Simulation summary

## CrV3O6 (chromium vanadium oxide) in R3
revPBE results
magnetic moment: 0.12 μB per atom

## spinel CdIn2O4 in Fd-3m, +2.25% biaxial strain in the (110) plane
r2SCAN meta-GGA results
electron effective mass: 0.18 electron masses